First-principles data

Mo2F5 (space group C2/c), cell parameters taken from Cr2F5
functional: GGA-PBEsol
computed band gap: 0.00 eV

PbZr3O4F6 (space group Fm-3m), at 12 GPa
functional: r²SCAN
remark: without LO-TO splitting
highest zone-center phonon frequency: 703 cm⁻¹